{"compound": "F-terminated m-HfO2(-111) (18.3 F nm⁻²)", "system": "F atom (in a molecule with no bond to the surface; bonded to Cl; F-Cl 1.63 Å) of intact adsorbed ClF3, at a coverage of 0.76/nm²", "method": "r²SCAN ΔSCF on r²SCAN+rVV10 geometries", "remark": "its lab check passed, but had no case like this; the surface is metastable, as it has a lower form; partly dissociated, with a bond stretched by over 18%; a bond of the surface opens; less sure, as electrons probably drifted into a level that the hole pulls down", "BE(F 1s) relative to E_vac of the surface prior to adsorption (single-line experimental calibration) [eV]": 693.87}